Relaxed structures from a DFT study of the reaction N-H* + SiH2(NEt2)2 → N-SiH2(NEt2)* + HNEt2 (first ligand exchange) on α-cristobalite SiO2(101) with 4.9 NH2 per nm²

They can include metastable forms, forms that only their symmetry keeps from distorting, and reference structures, such as a clean host or a free molecule. Many lattices were held, and may come from another functional. Learned potentials proposed many of the starting structures, and made any amorphous part.

A slab (4 C, 35 H, 9 N, 56 O and 33 Si atoms), relaxed in r2SCAN+rVV10 with the first 40 atoms held:
137
Lattice="12.8567 0 0 -2.0524 12.6918 0 0 0 27.5" pbc="T T F"
H 7.08 2.814 6
H 3.353 5.987 6
H -0.375 9.16 6
H 8.755 12.333 6
H 1.73 0.184 6.474
H 10.859 3.357 6.474
H 7.132 6.53 6.474
H 3.405 9.703 6.474
O 5.86 1.102 7.332
O 2.133 4.275 7.332
O 11.262 7.448 7.332
O 7.535 10.621 7.332
Si 6.589 2.542 7.355
Si 2.862 5.715 7.355
Si -0.866 8.888 7.355
Si 8.264 12.061 7.355
Si 2.254 0.295 7.843
O 9.267 0.518 7.773
Si 11.383 3.467 7.843
O 5.539 3.691 7.773
Si 7.656 6.64 7.843
O 1.812 6.864 7.773
Si 3.929 9.813 7.843
O 10.941 10.037 7.773
O 0 2.816 7.898
O 9.129 5.989 7.898
O 5.402 9.162 7.898
O 1.675 12.335 7.898
Si 5.232 0.017 8.345
O 2.383 1.84 8.29
Si 1.505 3.19 8.345
O 11.512 5.013 8.29
Si 10.634 6.363 8.345
O 7.785 8.186 8.29
Si 6.907 9.536 8.345
O 4.058 11.358 8.29
O 7.806 2.577 8.414
O 4.078 5.75 8.414
O 0.351 8.923 8.414
O 9.481 12.096 8.414
Si 9.103 1.719 8.851
O 10.408 2.672 8.867
Si 5.377 4.892 8.851
O 6.682 5.846 8.867
Si 1.65 8.066 8.856
O 2.956 9.019 8.867
Si 10.778 11.238 8.852
O -0.773 12.192 8.868
O 5.263 0.661 9.822
O 1.539 3.824 9.825
O 10.662 7.007 9.82
O 6.941 10.175 9.823
O 8.891 1.15 10.35
O 5.175 4.321 10.35
O 1.454 7.509 10.363
O 10.573 10.667 10.35
Si 4.655 0.423 11.293
O 0.141 2.184 11.335
Si 0.927 3.599 11.295
O 9.289 5.355 11.333
Si 10.054 6.782 11.29
O 5.548 8.527 11.318
Si 6.328 9.946 11.293
O 1.832 11.69 11.31
O 3.625 1.619 11.64
O -0.096 4.808 11.618
O 9.02 7.975 11.626
O 5.305 11.149 11.627
Si 9.455 1.32 11.856
Si 5.732 4.499 11.859
Si 2.002 7.68 11.879
Si -1.726 10.843 11.859
O 10.928 0.673 11.977
O 7.208 3.86 11.997
O 3.478 7.042 12.022
O -0.253 10.201 11.993
O 9.574 2.875 12.292
O 5.842 6.054 12.291
O 2.101 9.232 12.328
O -1.613 12.397 12.293
O 5.85 0.446 12.381
Si 12.446 1.082 12.385
O 2.123 3.625 12.381
Si 8.734 4.258 12.388
O 11.261 6.827 12.364
Si 5.01 7.441 12.393
O 7.523 9.972 12.381
Si 1.267 10.623 12.391
Si 3.429 2.751 12.793
Si -0.309 5.929 12.776
Si 8.827 9.096 12.788
Si 5.104 12.267 12.791
O 8.461 0.538 12.87
O 4.735 3.711 12.866
O 1.003 6.876 12.876
O 10.131 10.058 12.868
N 5.276 8.099 13.946
N 1.48 11.323 13.933
N -0.198 1.728 13.952
N 8.98 4.906 13.951
H 1.353 12.331 14.021
H -0.43 2.709 14.085
H 8.798 5.9 14.086
H 5.079 9.091 14.074
N 3.182 2.006 14.308
H 11.225 4.922 14.324
N -0.643 5.184 14.272
N 8.581 8.331 14.295
N 4.855 11.511 14.299
H 7.597 8.204 14.525
H 2.202 1.898 14.558
H -0.49 8.872 14.556
H 3.878 11.404 14.56
H 12.323 1.188 14.738
H 8.627 4.383 14.742
H 4.919 7.583 14.738
H 1.044 10.861 14.719
H 3.714 2.347 15.095
H 9.095 8.671 15.094
H 5.414 11.804 15.086
H 2.77 7.132 15.365
H 2.086 8.748 15.378
C -0.774 9.067 15.595
H 11.165 9.663 15.59
H 1.552 4.832 15.747
Si 0.147 5.308 15.79
H 11.079 7.196 15.895
C 2.468 7.953 16.022
H 0.003 9.675 16.071
N 0.225 6.918 16.366
C -0.959 7.761 16.358
H 3.354 8.327 16.549
H -0.644 4.402 16.678
C 1.416 7.457 17.01
H -1.276 7.985 17.391
H 1.872 6.692 17.653
H 1.113 8.267 17.686

A slab (4 C, 35 H, 9 N, 56 O and 33 Si atoms), relaxed in r2SCAN+rVV10 with the first 40 atoms held:
137
Lattice="12.8567 0 0 -2.0524 12.6918 0 0 0 27.5" pbc="T T F"
H 7.08 2.814 6
H 3.353 5.987 6
H -0.375 9.16 6
H 8.755 12.333 6
H 1.73 0.184 6.474
H 10.859 3.357 6.474
H 7.132 6.53 6.474
H 3.405 9.703 6.474
O 5.86 1.102 7.332
O 2.133 4.275 7.332
O 11.262 7.448 7.332
O 7.535 10.621 7.332
Si 6.589 2.542 7.355
Si 2.862 5.715 7.355
Si -0.866 8.888 7.355
Si 8.264 12.061 7.355
Si 2.254 0.295 7.843
O 9.267 0.518 7.773
Si 11.383 3.467 7.843
O 5.539 3.691 7.773
Si 7.656 6.64 7.843
O 1.812 6.864 7.773
Si 3.929 9.813 7.843
O 10.941 10.037 7.773
O 0 2.816 7.898
O 9.129 5.989 7.898
O 5.402 9.162 7.898
O 1.675 12.335 7.898
Si 5.232 0.017 8.345
O 2.383 1.84 8.29
Si 1.505 3.19 8.345
O 11.512 5.013 8.29
Si 10.634 6.363 8.345
O 7.785 8.186 8.29
Si 6.907 9.536 8.345
O 4.058 11.358 8.29
O 7.806 2.577 8.414
O 4.078 5.75 8.414
O 0.351 8.923 8.414
O 9.481 12.096 8.414
Si 9.103 1.72 8.854
O 10.41 2.672 8.867
Si 5.376 4.893 8.851
O 6.681 5.846 8.867
Si 1.65 8.066 8.851
O 2.955 9.019 8.868
Si 10.778 11.238 8.853
O -0.773 12.192 8.868
O 5.27 0.652 9.825
O 1.534 3.823 9.826
O 10.68 7.001 9.824
O 6.938 10.165 9.829
O 1.443 7.499 10.35
O 8.894 1.165 10.359
O 5.168 4.327 10.352
O 10.569 10.672 10.353
Si 4.651 0.421 11.291
O 0.143 2.172 11.328
Si 0.92 3.591 11.295
O 9.264 5.34 11.281
Si 10.05 6.756 11.283
O 5.54 8.526 11.339
Si 6.329 9.94 11.301
O 1.817 11.696 11.319
O 3.628 1.628 11.616
O -0.1 4.796 11.632
O 9.028 7.961 11.617
O 5.317 11.153 11.633
Si 9.449 1.338 11.87
Si 5.722 4.498 11.862
Si 1.997 7.675 11.859
Si -1.731 10.84 11.864
O 10.918 0.688 11.999
O 7.195 3.855 11.995
O 3.467 7.025 11.998
O -0.255 10.201 11.989
O 9.56 2.892 12.316
O 5.829 6.05 12.308
O 2.111 9.229 12.298
O -1.631 12.392 12.31
O 5.84 0.442 12.386
Si 12.442 1.087 12.397
O 2.113 3.616 12.385
Si 8.717 4.276 12.377
O 11.227 6.764 12.394
Si 4.988 7.433 12.399
O 7.525 9.953 12.39
Si 1.266 10.61 12.387
Si 3.418 2.739 12.784
Si -0.303 5.919 12.791
Si 8.832 9.075 12.786
Si 5.101 12.27 12.795
O 8.449 0.552 12.878
O 4.721 3.703 12.863
O 0.992 6.893 12.861
O 10.135 10.037 12.868
N 8.898 4.966 13.928
N 1.486 11.276 13.944
N -0.192 1.752 13.954
H 8.835 5.988 13.96
N 5.207 8.086 13.962
H -0.379 2.747 14.07
H 5.032 9.082 14.087
H 1.295 12.271 14.06
N 3.151 1.975 14.283
N -0.522 5.178 14.311
N 8.583 8.295 14.284
N 4.846 11.514 14.301
H 2.172 1.885 14.544
H 7.606 8.199 14.548
H 6.028 2.294 14.611
H 11.375 5.117 14.63
H 3.869 11.411 14.562
H 12.283 1.244 14.741
H 4.833 7.571 14.748
H 1.116 10.763 14.733
H 3.736 2.183 15.076
H 0.097 5.429 15.067
H 9.149 8.564 15.075
H 5.416 11.78 15.09
H 6.287 5.59 15.306
H 7.504 1.721 15.359
H 5.091 4.325 15.412
C 6.612 2.33 15.544
Si 8.64 4.22 15.465
H 9.504 3.019 15.578
N 7.049 3.695 15.813
C 5.996 4.709 15.9
H 5.5 0.694 16.414
H 9.031 5.27 16.444
C 5.809 1.71 16.68
H 4.904 2.286 16.895
C 5.69 5.151 17.327
H 4.91 5.92 17.339
H 6.397 1.673 17.601
H 6.585 5.567 17.799
H 5.353 4.311 17.939

A slab (4 C, 35 H, 9 N, 56 O and 33 Si atoms), relaxed in r2SCAN+rVV10 with the first 40 atoms held:
137
Lattice="12.8567 0 0 -2.0524 12.6918 0 0 0 27.5" pbc="T T F"
H 7.08 2.814 6
H 3.353 5.987 6
H -0.375 9.16 6
H 8.755 12.333 6
H 1.73 0.184 6.474
H 10.859 3.357 6.474
H 7.132 6.53 6.474
H 3.405 9.703 6.474
O 5.86 1.102 7.332
O 2.133 4.275 7.332
O 11.262 7.448 7.332
O 7.535 10.621 7.332
Si 6.589 2.542 7.355
Si 2.862 5.715 7.355
Si -0.866 8.888 7.355
Si 8.264 12.061 7.355
Si 2.254 0.294 7.843
O 9.266 0.518 7.774
Si 11.383 3.467 7.843
O 5.539 3.691 7.774
Si 7.656 6.64 7.843
O 1.812 6.864 7.774
Si 3.929 9.813 7.843
O 10.942 10.037 7.774
O 0 2.816 7.898
O 9.129 5.989 7.898
O 5.402 9.162 7.898
O 1.675 12.335 7.898
Si 5.232 0.017 8.345
O 2.383 1.84 8.29
Si 1.505 3.19 8.345
O 11.512 5.013 8.29
Si 10.634 6.363 8.345
O 7.785 8.186 8.29
Si 6.907 9.536 8.345
O 4.058 11.358 8.29
O 7.806 2.577 8.414
O 4.078 5.75 8.414
O 0.351 8.923 8.414
O 9.48 12.096 8.414
Si 1.65 8.067 8.849
Si 9.103 1.718 8.852
O 10.409 2.671 8.868
Si 5.376 4.893 8.851
O 6.682 5.846 8.868
O 2.956 9.02 8.869
Si 10.778 11.239 8.853
O -0.773 12.192 8.868
O 5.269 0.651 9.826
O 1.537 3.822 9.828
O 10.679 6.987 9.832
O 6.947 10.173 9.824
O 8.889 1.146 10.349
O 1.442 7.498 10.345
O 5.163 4.331 10.352
O 10.571 10.673 10.354
Si 4.66 0.422 11.297
O 0.15 2.168 11.327
Si 0.927 3.587 11.298
O 9.258 5.342 11.311
Si 10.055 6.751 11.298
O 5.554 8.517 11.311
Si 6.336 9.935 11.293
O 1.82 11.7 11.326
O 3.642 1.629 11.633
O -0.089 4.792 11.645
O 9.04 7.963 11.628
O 5.313 11.139 11.629
Si 2.008 7.674 11.85
Si 9.458 1.318 11.854
Si 5.726 4.501 11.859
Si -1.725 10.838 11.864
O 10.929 0.67 11.972
O 7.196 3.849 11.984
O 3.479 7.023 11.974
O -0.25 10.196 11.984
O 9.569 2.874 12.285
O 5.842 6.052 12.308
O 2.122 9.228 12.288
O -1.617 12.39 12.311
O 5.854 0.439 12.388
Si 12.446 1.08 12.389
O 2.118 3.61 12.391
Si 8.719 4.25 12.382
O 11.233 6.756 12.408
Si 4.997 7.436 12.381
O 7.528 9.951 12.385
Si 1.272 10.604 12.385
Si 3.427 2.745 12.796
Si -0.292 5.919 12.799
Si 8.835 9.08 12.792
Si 5.111 12.258 12.79
O 8.465 0.532 12.869
O 4.727 3.715 12.866
O 1.006 6.892 12.853
O 10.14 10.042 12.871
N -0.213 1.747 13.949
N 5.208 8.115 13.932
N 1.492 11.258 13.949
N 8.894 4.877 13.959
H 8.742 5.884 14.045
H 5.029 9.111 14.046
H -0.442 2.733 14.065
H 1.27 12.245 14.075
N 3.162 2.004 14.305
N -0.504 5.201 14.331
N 8.578 8.318 14.297
N 4.862 11.502 14.298
H 2.191 1.927 14.591
H 7.601 8.241 14.567
H 3.886 11.395 14.56
H 12.265 1.224 14.728
H 11.431 5.269 14.741
H 4.854 7.605 14.73
H 1.139 10.726 14.732
H 6.024 2.722 14.765
H 0.216 5.326 15.027
H 7.45 1.756 15.061
H 3.781 2.166 15.083
H 6.01 5.653 15.127
H 9.157 8.579 15.081
H 5.431 11.771 15.086
H 9.684 2.765 15.209
Si 8.911 4.005 15.452
C 6.708 2.389 15.561
H 4.8 4.472 15.621
C 5.544 5.179 15.997
H 5.488 0.693 16.085
N 7.424 3.52 16.155
H 9.563 4.903 16.442
C 5.946 1.554 16.58
H 5.016 5.942 16.578
C 6.602 4.496 16.861
H 5.147 2.124 17.064
H 7.276 5.255 17.275
H 6.615 1.192 17.367
H 6.12 4.019 17.725

A slab (4 C, 35 H, 9 N, 56 O and 33 Si atoms), relaxed in r2SCAN+rVV10 with the first 40 atoms held:
137
Lattice="12.8567 0 0 -2.0524 12.6918 0 0 0 27.5" pbc="T T F"
H 7.08 2.814 6
H 3.353 5.987 6
H -0.375 9.16 6
H 8.755 12.333 6
H 1.73 0.184 6.474
H 10.859 3.357 6.474
H 7.132 6.53 6.474
H 3.405 9.703 6.474
O 5.86 1.102 7.332
O 2.133 4.275 7.332
O 11.262 7.448 7.332
O 7.535 10.621 7.332
Si 6.589 2.542 7.355
Si 2.862 5.715 7.355
Si -0.866 8.888 7.355
Si 8.264 12.061 7.355
Si 2.254 0.294 7.843
O 9.266 0.518 7.774
Si 11.383 3.467 7.843
O 5.539 3.691 7.774
Si 7.656 6.64 7.843
O 1.812 6.864 7.774
Si 3.929 9.813 7.843
O 10.942 10.037 7.774
O 0 2.816 7.898
O 9.129 5.989 7.898
O 5.402 9.162 7.898
O 1.675 12.335 7.898
Si 5.232 0.017 8.345
O 2.383 1.84 8.29
Si 1.505 3.19 8.345
O 11.512 5.013 8.29
Si 10.634 6.363 8.345
O 7.785 8.186 8.29
Si 6.907 9.536 8.345
O 4.058 11.358 8.29
O 7.806 2.577 8.414
O 4.078 5.75 8.414
O 0.351 8.923 8.414
O 9.48 12.096 8.414
Si 5.373 4.892 8.849
Si 9.104 1.72 8.855
O 10.41 2.672 8.867
O 6.681 5.843 8.869
Si 1.65 8.066 8.853
O 2.955 9.019 8.868
Si 10.778 11.238 8.851
O -0.773 12.192 8.869
O 5.273 0.651 9.826
O 1.542 3.828 9.825
O 10.685 7 9.826
O 6.94 10.167 9.828
O 5.136 4.32 10.341
O 10.569 10.665 10.348
O 8.905 1.164 10.361
O 1.446 7.496 10.352
Si 4.672 0.41 11.298
O 0.174 2.159 11.319
Si 0.946 3.582 11.298
O 9.3 5.319 11.285
Si 10.068 6.743 11.289
O 5.557 8.515 11.332
Si 6.342 9.93 11.303
O 1.846 11.68 11.321
O 3.641 1.604 11.641
O 9.036 7.934 11.639
O -0.086 4.772 11.653
O 5.327 11.134 11.654
Si 5.725 4.48 11.838
Si 9.462 1.335 11.872
O 7.199 3.829 11.902
Si 2.01 7.661 11.861
Si -1.715 10.827 11.853
O 10.94 0.701 12.003
O 3.483 7.016 11.988
O -0.239 10.19 11.967
O 9.555 2.887 12.332
O 5.848 6.031 12.283
O 2.12 9.212 12.308
O -1.614 12.378 12.301
O 5.868 0.436 12.385
Si 12.472 1.078 12.387
O 2.142 3.605 12.384
Si 8.694 4.266 12.357
O 11.244 6.747 12.4
Si 5.008 7.414 12.387
O 7.548 9.944 12.381
Si 1.28 10.596 12.383
Si 3.446 2.732 12.797
Si -0.288 5.901 12.804
Si 8.85 9.067 12.79
Si 5.122 12.263 12.808
O 8.478 0.534 12.881
O 4.752 3.691 12.866
O 1.009 6.873 12.867
O 10.157 10.026 12.864
N -0.135 1.734 13.945
N 8.752 4.967 13.911
N 1.485 11.262 13.941
H 8.907 5.976 13.957
N 5.243 8.055 13.95
H -0.332 2.724 14.083
H 5.055 9.045 14.097
H 1.305 12.257 14.063
N 3.193 1.989 14.309
N -0.515 5.167 14.329
N 8.626 8.311 14.305
N 4.874 11.524 14.324
H 7.651 8.143 14.543
H 2.217 1.893 14.575
H 3.899 11.419 14.589
H 12.379 1.204 14.735
H 11.386 5.069 14.655
H 4.925 7.516 14.744
H 1.124 10.746 14.731
H 7.285 3.127 14.888
H 10.036 2.359 15.003
H 3.772 2.255 15.091
H 0.095 5.431 15.088
H 9.13 8.682 15.098
H 5.438 11.823 15.106
Si 8.125 4.262 15.354
C 10.016 2.445 16.097
H 7.352 5.281 16.11
H 8.378 1.067 16.345
H 9.974 0.289 16.377
H 11.067 2.543 16.406
N 9.284 3.654 16.46
C 9.411 1.176 16.689
H 10.769 5.928 17.056
H 11.74 4.488 17.405
C 10.88 5.078 17.738
H 9.404 1.208 17.782
C 9.606 4.237 17.751
H 8.763 4.858 18.074
H 9.701 3.438 18.5
H 11.107 5.466 18.736
